Computed values

## CsC8 (P6/mmm)
PBEsol results
unit-cell parameter a: 4.952 Å
theoretical density: 3.036 g/cc
⟨dNN⟩: 1.634 Å
shortest interatomic distance d_min: 1.428 Å

## Ca8PN4 (No. 216)
PBEsol results
unit-cell parameter a: 10.46 Å
theoretical density: 2.367 g/cc
⟨dNN⟩: 2.445 Å
shortest interatomic distance d_min: 2.418 Å

## CoPt3Ni2Cu2Al8 (I4mm)
MACE-MPA-0 (machine-learned potential) results
average volume per atom: 13.3 Å³ per atom

## Mg4PtPdGe2, (11-20) film, about 9 Å thick
MGGAC results
remark: doubtful
work function φ: 4.21 eV